Compound & Space group & System & Method & Result \\
\hline
Fr2Ti2O5 & C2/m & at 600 K & r²SCAN+U & frequency below which heat is carried in 100 nm grains (50%) 95 cm-1; frequency below which heat is carried in 100 nm grains (90%) 550 cm-1 \\
SrFeRuO₆ & P312 & temp. 600 K & r²SCAN+U & median speed (heat carriers along the best direction) 2.3 km/s; median lifetime (heat carriers along the best direction) 3.6 ps \\